{"formula": "zinc-blende gallium phosphide", "case": "Ta_i defect", "xc": "hybrid DFT (HSE06)", "nearest-neighbor Ta-Ga distance (charge state +2) [angstrom]": 2.61, "nearest-neighbor Ta-Ga distance (charge state +1) [angstrom]": 2.51, "nearest-neighbor Ta-Ga distance (charge state 0) [angstrom]": 2.49, "nearest-neighbor Ta-Ga distance (charge state -1) [angstrom]": 2.50}
{"formula": "zinc-blende gallium arsenide", "sg": "F-43m", "case": "Ta_i defect", "xc": "DD-RSH-CAM", "nearest-neighbor Ta-Ga distance (charge state +2) [angstrom]": 2.67, "nearest-neighbor Ta-Ga distance (charge state +1) [angstrom]": 2.54, "nearest-neighbor Ta-Ga distance (charge state 0) [angstrom]": 2.53}